Calculated properties

Q: What does r2SCAN+rVV10 give for the (-111) surface of monoclinic ZrO₂, bare at first, then loaded with 5.3 HCl per nm² (A = 1.33 nm² per surface cell) (remark: a rebuilt layer, which a real surface needn't reach; from a provisional projection)?
A: The arithmetic mean of the Cl-Zr ICOHP over added Cl atoms bonded to 1 Zr is -3.56 eV and the average covalent bond order ICOBI between Cl and Zr for newly added Cl bonded to 1 Zr is 0.59.